r2SCAN with HSE06 band edges gives the N_O defect in orthorhombic Ca₂Al₂Sn₂O₉ (space group Pbcn) (site 4c at 0 0.47 0.25) a unpaired electrons (charge +1) of 2, a unpaired electrons (charge 0) of 1 and a unpaired electrons (charge -1) of 0.00.